Calculations on a Si atom (bonded to 1 O at 1.63 Å, 2 N at 1.71 to 1.72 Å and 1 Si at 2.42 Å; 1.4 Å from the defect's centre; 1.0 Å into the amorphous Si4O5N2 from the interface) at an N vacancy (charge 0; spin moment 1 μB; 0.4 Å into the amorphous Si4O5N2 from the interface) in a stack of Si<sub>4</sub>O<sub>5</sub>N<sub>2</sub>/Si(001) with PBEsol ΔSCF on HSE06 geometries (remark: atoms' shifts narrowly missed their lab check; one small model of the interface; the frozen core made Si's shifts 12% too large in test molecules) yield an initial-state contribution to the Si 2p core-level shift relative to the same atom without the defect of 0.18 eV and a screening part of the defect-induced Si 2p core-level shift (same atom, with vs. without the defect) of -0.43 eV.